Relaxed structures from a DFT study of interstitial H near the interface of HfO2/SiO2 on Si(110)

They can include metastable forms and reference structures, such as a clean host or a free molecule. Learned potentials proposed many of the starting structures, and made any amorphous part.

A periodic cell (H9Hf68O260Si244, charge -1), relaxed in HSE06:
581
Lattice="10.8885 11.549 0 -10.8885 11.549 0 -0.6497 0.8591 35.8661" pbc="T T T"
Si 2.399 5.856 0.178
Si 2.545 9.861 0.25
Si 2.399 17.408 0.182
Si -2.867 6 0.306
Si 1.172 7.91 0.326
Si -4.172 7.977 0.276
Si 6.718 7.976 0.276
Si -8.341 9.863 0.251
Si -2.984 10.042 0.349
Si 7.904 10.042 0.348
Si -2.866 17.548 0.31
Si 1.173 19.461 0.327
Si -4.122 15.513 0.374
Si 6.767 15.513 0.373
Si -4.386 11.935 0.532
Si 6.501 11.936 0.532
Si -2.777 13.6 0.53
Si 8.112 13.6 0.53
Si -8.297 13.689 0.483
Si 2.592 13.69 0.483
Si 1.113 3.944 0.554
Si -9.651 11.776 0.568
Si 1.238 11.777 0.566
Si 1.113 15.495 0.555
Si 3.928 5.966 2.088
Si 3.929 17.515 2.09
Si -5.581 7.91 2.194
Si 5.308 7.91 2.192
Si -7 9.801 2.228
Si 3.889 9.8 2.227
Si -1.548 5.983 2.293
Si -0.164 7.92 2.293
Si -1.555 9.857 2.277
Si -5.535 15.62 2.289
Si 5.354 15.62 2.289
Si -1.547 17.532 2.295
Si -0.164 19.47 2.292
Si -1.557 21.407 2.277
Si -1.445 2.1 2.43
Si -5.706 11.756 2.408
Si 5.182 11.756 2.408
Si -1.443 13.649 2.43
Si -6.954 13.729 2.39
Si 3.935 13.729 2.391
Si -0.116 0.172 2.46
Si -0.19 4.06 2.459
Si -0.115 11.722 2.459
Si -0.189 15.609 2.46
Si 2.594 5.991 4.118
Si 2.595 17.54 4.119
Si -2.878 6 4.222
Si -4.267 7.898 4.169
Si 1.193 7.895 4.215
Si 6.62 7.897 4.168
Si -8.316 9.798 4.204
Si -2.89 9.812 4.216
Si 2.572 9.797 4.204
Si 7.997 9.813 4.217
Si -4.244 11.738 4.245
Si 6.642 11.738 4.248
Si -4.224 15.625 4.236
Si 6.664 15.624 4.238
Si -2.878 17.549 4.224
Si 1.193 19.445 4.212
Si 1.211 4.093 4.316
Si -9.638 11.737 4.314
Si 1.252 11.737 4.312
Si -8.344 13.71 4.276
Si -2.9 13.672 4.264
Si 2.545 13.71 4.279
Si 7.987 13.671 4.266
Si 1.212 15.642 4.316
Si -1.525 5.992 6.148
Si 3.918 5.983 6.096
Si -5.604 7.896 6.102
Si 5.283 7.895 6.101
Si -6.948 9.818 6.13
Si -1.524 9.814 6.147
Si 3.94 9.817 6.131
Si -5.604 11.753 6.148
Si -5.6 15.616 6.139
Si 5.29 15.615 6.143
Si -1.524 17.541 6.148
Si 3.92 17.532 6.097
Si -0.145 19.447 6.148
Si -1.526 21.364 6.148
Si -1.518 2.133 6.184
Si -0.163 4.072 6.226
Si -0.144 7.897 6.155
Si -0.163 11.746 6.165
Si 10.724 11.746 6.167
Si 5.283 11.753 6.153
Si -6.95 13.689 6.16
Si -1.516 13.683 6.181
Si 3.938 13.689 6.164
Si -0.16 15.621 6.226
Si -2.897 5.989 8.049
Si -4.275 7.895 8.033
Si 6.614 7.895 8.03
Si 1.233 11.749 8.032
Si -9.658 11.75 8.034
Si -2.896 17.538 8.049
Si 1.214 4.056 8.144
Si 2.584 5.97 8.066
Si 1.235 7.909 8.063
Si -8.299 9.831 8.067
Si -2.908 9.814 8.064
Si 2.59 9.828 8.069
Si 7.978 9.815 8.067
Si -4.249 11.759 8.062
Si 6.636 11.759 8.07
Si -8.31 13.687 8.075
Si -2.883 13.686 8.106
Si 2.58 13.686 8.082
Si 8.005 13.685 8.112
Si -4.247 15.606 8.063
Si 1.217 15.606 8.145
Si 6.641 15.605 8.069
Si 2.585 17.52 8.066
Si 1.236 19.459 8.052
Si -1.469 6.002 9.907
Si 5.253 7.892 9.949
Si -0.185 11.736 9.868
Si -1.467 17.553 9.907
Si -0.135 19.476 9.948
Si -0.187 23.284 9.872
Si -1.48 2.13 10.021
Si 3.922 5.938 10.029
Si -5.639 7.892 9.952
Si -0.133 7.922 9.967
Si -6.973 9.835 10.032
Si -1.529 9.822 9.972
Si 3.915 9.832 10.035
Si -5.614 11.76 9.971
Si 5.275 11.758 9.984
Si -6.99 13.692 10.021
Si -1.474 13.682 10.011
Si 3.899 13.691 10.032
Si -5.575 15.584 10.005
Si 5.312 15.583 10.012
Si 3.919 17.485 10.032
Si -1.533 21.373 9.976
Si -0.155 4.078 10.074
Si -0.152 15.629 10.074
Si -2.794 6.002 11.798
Si -4.18 7.881 11.774
Si 6.71 7.887 11.771
Si -9.77 11.738 11.761
Si 1.125 11.741 11.753
Si -4.201 11.782 11.834
Si -8.521 13.722 11.843
Si -4.02 15.582 11.796
Si 6.858 15.578 11.811
Si -2.789 17.558 11.8
Si 1.248 19.425 11.844
Si 1.248 7.87 11.874
Si -2.852 9.828 11.929
Si 8.047 9.826 11.947
Si 6.679 11.771 11.857
Si 2.376 13.725 11.861
Si 2.554 5.947 11.983
Si 2.516 9.85 11.966
Si -8.365 9.852 11.967
Si -2.767 13.618 11.973
Si 8.111 13.613 11.985
Si 2.545 17.495 11.982
Si 1.037 4.077 12.127
Si 1.032 15.624 12.133
Si -5.507 15.665 13.513
Si 5.375 15.664 13.539
Si -5.718 12.004 13.575
Si 5.156 11.988 13.602
Si -7.042 13.907 13.576
Si 3.846 13.902 13.609
Si -5.502 8.008 13.671
Si 5.387 8.033 13.664
Si -6.764 9.941 13.723
Si 4.089 9.935 13.739
Si -0.133 11.713 13.698
Si -0.138 23.265 13.712
Si -1.598 5.995 13.8
Si 4.087 6.023 13.791
Si -0.073 7.785 13.781
Si -1.397 9.688 13.828
Si -1.592 17.554 13.804
Si 4.067 17.564 13.798
Si -0.049 19.332 13.758
Si -1.386 21.231 13.858
Si -1.673 1.909 14.122
Si -0.439 3.99 14.148
Si -1.662 13.452 14.109
Si -0.441 15.546 14.165
O -9.659 11.858 14.67
O 1.226 11.852 14.669
H -5.002 12.248 14.828
H -2.588 6.205 14.892
O -4.521 8.32 14.947
O 6.372 8.403 14.915
H 5.874 12.2 14.858
H -2.583 17.779 14.892
O -7.588 14.344 15.099
O 3.301 14.343 15.132
O 0.947 19.325 15.091
O 0.829 7.808 15.184
O -5.25 15.514 15.178
O 5.63 15.527 15.205
O 3.52 5.485 15.273
O -2.132 9.32 15.262
O 3.505 17.034 15.284
O -2.128 20.875 15.287
O 3.867 9.723 15.367
O -6.944 9.771 15.357
O -2.641 13.022 15.386
O 8.23 13.077 15.405
O 0.25 4.218 15.653
O 0.247 15.777 15.665
Si -6.773 15.589 15.826
Si -3.609 9.221 15.923
Si 7.276 9.265 15.937
Si 4.107 15.598 15.857
O -4.03 10.784 16.077
O 6.903 10.833 16.129
Si -9.628 11.486 16.233
Si 1.244 11.533 16.242
O 0.493 21.619 16.328
O 0.422 10.148 16.383
Si 1.014 20.094 16.507
Si 0.92 8.621 16.569
Si -3.267 12.124 16.611
Si 7.633 12.194 16.665
Si -7.396 9.919 16.879
Si 3.444 9.916 16.895
O -8.182 11.336 16.918
O 2.688 11.35 16.922
O -10.395 12.621 17.019
O 0.502 12.7 17.006
O 2.514 20.196 17.113
Si -0.128 4.463 17.197
O 2.421 8.679 17.167
Si -0.117 16.049 17.213
O -3.691 8.493 17.343
O 7.103 8.503 17.329
O -1.482 5.349 17.357
O -6.843 15.468 17.409
O 4.034 15.497 17.443
O -1.464 16.938 17.365
O -4.357 12.95 17.501
O 6.504 12.993 17.539
O -2.099 11.638 17.621
O 0.099 19.4 17.592
O -0.039 8.017 17.688
O 8.804 11.798 17.685
O -0.458 3.119 18.015
O 1.057 5.227 17.994
O -0.492 14.708 18.029
O 1.105 16.744 18.011
O -6.338 9.947 18.101
O 4.513 9.934 18.106
H -1.276 21.017 18.255
Si 0.468 1.867 18.399
Si 0.459 13.478 18.397
O -3.825 5.871 18.641
O -3.836 17.427 18.618
Si -2.237 5.735 18.71
Si -2.238 17.341 18.704
O -8.959 13.828 18.987
O 1.905 13.873 19.017
Si -4.378 13.34 19.084
Si 6.508 13.33 19.137
O -1.943 18.922 19.099
Si -0.491 19.755 19.076
O -1.897 7.314 19.152
Hf -4.021 7.931 19.178
Si -0.405 7.997 19.242
Hf -4.064 19.462 19.156
O -3.586 14.7 19.313
Hf -7.256 15.235 19.321
Hf 9.169 10.964 19.439
O 7.323 14.681 19.39
Hf 3.587 15.334 19.36
Hf -1.771 11.126 19.482
O -0.08 0.954 19.649
Si 1.241 5.529 19.597
O 4.734 7.896 19.638
O -0.118 12.55 19.626
Si 1.2 17.21 19.596
O -6.096 7.929 19.659
Si -6.642 9.505 19.654
Si 4.213 9.478 19.657
O -5.889 13.591 19.716
O 2.826 5.566 19.828
O 4.992 13.637 19.757
O -3.16 9.611 19.889
O 7.677 9.574 19.915
O -3.631 12.151 19.942
O 2.8 17.2 19.863
O 0.478 18.62 19.875
O 0.583 6.968 19.986
O -0.509 9.443 19.956
O 7.209 12.109 19.984
O -1.885 4.965 20.086
O -8.132 9.817 20.132
O 2.717 9.798 20.112
O -1.935 16.576 20.095
O -0.389 20.932 20.243
O 0.581 4.342 20.46
O 0.531 16.06 20.515
O -5.892 16.304 20.466
O 5.007 16.354 20.485
Hf -3.9 4.549 20.723
O -5.632 10.141 20.733
Hf -3.911 16.092 20.686
O 5.21 10.088 20.768
O -4.178 6.729 21.004
O -4.251 18.255 21.002
Hf -9.285 12.995 21.062
Hf 1.604 12.999 21.057
O -7.895 14.488 21.11
O 2.978 14.509 21.128
Hf 4.434 6.612 21.366
Hf 4.487 18.207 21.408
O 9.039 11.184 21.518
O -1.851 11.32 21.516
Hf 6.928 10.741 21.589
Hf -3.966 10.782 21.605
O -7.71 12.028 21.792
O 3.169 12.022 21.768
Hf -0.794 4.554 21.913
Hf 4.587 13.639 21.93
O 3.042 7.944 21.997
O -10.134 11.233 22.04
O 0.717 11.192 21.966
Hf -6.305 13.643 21.958
O -4.513 14.593 22.029
Hf -0.818 16.435 21.955
O 3.095 19.525 22.036
O -1.342 7.531 22.095
Hf -8.425 9.998 22.139
Hf 2.471 9.987 22.123
O 6.369 14.629 22.078
O -1.373 18.776 22.177
Hf -0.888 9.495 22.253
Hf -0.935 20.837 22.26
O -2.779 5.037 22.491
O -2.925 16.554 22.53
O -3.096 9.252 22.633
O -5.238 12.006 22.624
O 5.646 12.006 22.613
O -3.084 20.665 22.6
O -1.499 2.798 22.683
O -1.408 14.577 22.749
O 0.972 2.196 22.789
O 3.356 5.559 22.768
Hf -3.127 7.135 22.791
O 1.021 13.685 22.813
O 3.444 17.14 22.807
Hf -3.256 18.612 22.843
O 0.455 5.541 22.967
O 0.941 8.798 22.969
O 0.609 17.096 23.048
O 0.938 20.307 22.979
O -5.262 7.414 23.093
O 5.536 7.363 23.101
Hf 10.125 12.353 23.193
Hf -0.781 12.51 23.227
Hf 1.74 6.963 23.423
Hf 1.82 18.543 23.486
O -7.147 14.435 23.699
O 3.756 14.428 23.705
Hf -3.315 14.541 23.721
O -7.112 10.017 23.754
O 3.75 10.005 23.752
O -2.681 12.616 23.808
Hf 7.554 14.375 23.752
O -1.101 10.573 23.904
O 8.195 12.43 23.86
O -1.09 21.999 23.892
Hf 4.934 11.657 24.544
O -4.932 16.24 24.462
O 5.982 16.204 24.451
Hf -6.9 16.381 24.504
Hf 4.021 16.351 24.518
Hf -6.001 8.498 24.604
Hf 4.832 8.474 24.611
O -4.621 10.141 24.643
O 6.247 10.097 24.597
Hf -5.939 11.694 24.562
O -2.559 6.683 24.737
Hf -9.008 13.837 24.7
Hf 1.897 13.852 24.714
O 3.285 7.085 24.818
O -4.85 13.428 24.805
O 6.042 13.381 24.817
O -2.584 18.224 24.778
O 3.355 18.668 24.872
O -10.705 12.679 24.975
O 0.16 12.762 25.008
O 2.07 4.265 25.246
O -7.781 12.329 25.239
O 3.101 12.32 25.238
O 0.662 6.78 25.35
O 2.098 15.818 25.271
Hf -2.634 10.519 25.401
Hf 8.255 10.526 25.365
O 0.691 18.357 25.399
O -2.945 3.471 25.635
O -2.966 15.08 25.664
O -1.244 9.165 25.947
Hf -3.748 5.415 25.993
O -5.007 7.071 25.996
Hf -3.769 16.986 26.046
O -5.057 18.63 25.998
O -1.254 20.714 25.986
Hf -1.113 7.296 26.105
Hf -1.108 18.851 26.13
O -2.01 12.02 26.436
O 8.884 12.001 26.447
O 3.88 5.398 26.643
O -6.388 9.216 26.583
O 4.461 9.211 26.582
O -5.679 11.795 26.626
O 5.199 11.777 26.613
Hf -4.454 13.884 26.734
Hf 6.442 13.86 26.749
O 3.908 16.939 26.652
Hf 1.745 5.664 26.776
Hf 1.763 17.212 26.799
O -9.31 13.596 26.861
O 1.595 13.601 26.881
Hf -11.004 12.06 27.02
Hf -0.118 12.089 27.026
O -3.533 9.871 27.095
O 7.326 9.875 27.053
O -6.492 14.099 27.214
O 4.41 14.089 27.224
O -2.317 6.107 27.32
Hf -6.432 7.327 27.434
O -9.169 10.824 27.356
O 1.705 10.832 27.357
Hf -7.661 12.346 27.389
Hf 3.227 12.34 27.392
O -4.673 15.802 27.439
O 6.245 15.787 27.41
O -2.327 17.678 27.355
Hf 4.427 7.327 27.455
O 0.128 4.682 27.56
O 2.411 7.531 27.595
O 0.144 16.24 27.581
O 2.438 19.072 27.619
Hf -5.199 10.21 27.901
Hf 5.68 10.201 27.889
O -0.168 7.434 27.983
O -0.159 18.984 28.008
Hf 1.095 9.038 28.262
Hf 1.115 20.578 28.268
Hf -6.513 15.724 28.422
Hf 4.407 15.732 28.416
O -0.444 1.755 28.453
O 2.437 4.551 28.457
O -0.515 10.465 28.472
O -4.059 13.105 28.487
O 6.827 13.088 28.498
O -0.444 13.324 28.459
O 2.463 16.089 28.473
O -0.497 22.004 28.482
Hf 1.016 3.042 28.67
Hf 1.034 14.595 28.692
O -5.572 8.504 28.924
O 5.317 8.496 28.921
Hf -1.131 5.674 28.973
O -6.633 11.428 29.004
O 4.262 11.424 29.003
Hf -1.122 17.23 28.991
O -6.011 17.607 29.028
O 4.919 17.609 29.013
O -8.279 13.385 29.252
O 2.608 13.367 29.267
O -2.642 4.617 29.729
O -2.839 11.266 29.727
O 8.065 11.261 29.728
O -2.636 16.169 29.736
Si -1.357 10.651 29.852
Si -1.342 22.194 29.859
Si -3.587 12.682 29.959
Si 7.309 12.669 29.969
O 0.179 4.326 30.125
O 1.74 8.96 30.064
O 0.19 15.882 30.14
O 1.749 20.512 30.075
O -6.228 14.841 30.328
O 4.674 14.833 30.322
O -1.579 9.183 30.393
O -1.572 20.729 30.405
Hf -5.525 7.233 30.611
Hf 5.359 7.23 30.617
Hf -6.807 12.684 30.568
Hf 4.09 12.678 30.571
O -2.572 13.733 30.619
O 8.317 13.733 30.619
O -1.172 6.732 30.651
O -1.172 18.278 30.673
O -0.442 11.516 30.86
O 6.014 12.438 30.898
O -4.882 12.454 30.887
O -0.43 23.061 30.867
O -3.664 7.609 30.996
O -3.667 19.161 30.994
Si -2.725 3.731 31.065
Si -2.724 15.28 31.068
Si -2.099 7.911 31.21
Si -2.103 19.46 31.22
O -6.895 8.386 31.383
O 3.985 8.388 31.374
Si 2.394 8.489 31.482
Si 2.402 20.037 31.491
O 0.438 2.322 31.671
Si 0.045 3.899 31.698
O 0.437 13.871 31.672
Si 0.046 15.448 31.71
Si -5.699 15.597 31.715
Si 5.191 15.596 31.71
O -6.033 17.149 31.701
O 4.852 17.146 31.686
O 1.784 7.051 31.91
O -4.105 15.435 31.88
O 6.785 15.438 31.881
O 1.792 18.597 31.915
O -1.506 4.069 32.103
O -7.602 11.787 32.125
O 3.288 11.786 32.127
Si -11.097 12.452 32.141
Si -0.214 12.451 32.136
O -1.507 15.614 32.111
O 1.091 4.672 32.655
O 1.999 9.516 32.653
O 1.09 16.219 32.67
O 2.005 21.064 32.662
O -1.928 8.303 32.773
O -6.464 14.682 32.837
O 4.425 14.683 32.835
O -1.943 19.853 32.784
O -1.602 12.653 32.939
O 9.29 12.655 32.94
Si -8.603 11.028 33.138
Si 2.282 11.027 33.135
O -10.026 11.782 33.129
O 0.858 11.778 33.122
Si 1.283 6.203 33.176
Si 1.285 17.753 33.181
O -0.179 6.625 33.685
O -0.177 18.182 33.684
Si -1.315 7.671 34.099
Si -1.316 19.222 34.104
O 2.269 6.413 34.47
Si -1.921 12.703 34.511
Si 8.968 12.703 34.512
Si -6.527 14.627 34.46
Si 4.362 14.628 34.458
O 2.27 17.964 34.476
O -8.136 10.933 34.703
O 2.747 10.93 34.699
O -2.461 6.877 34.915
H -5.72 8.803 34.95
H 5.171 8.801 34.949
O -2.707 11.338 34.913
O 8.18 11.338 34.912
O -2.738 14.043 34.936
O 8.151 14.043 34.936
O -8.067 14.631 34.95
O 2.823 14.632 34.949
O -2.454 18.421 34.924
O -0.638 8.829 35.008
O -5.845 13.259 35.015
O 5.043 13.259 35.014
O -5.766 15.971 34.975
O 5.123 15.972 34.974
O -0.638 20.382 35.01
O -0.508 1.258 35.248
O -0.507 12.809 35.244
H -0.483 4.623 35.286
H -0.482 16.176 35.286
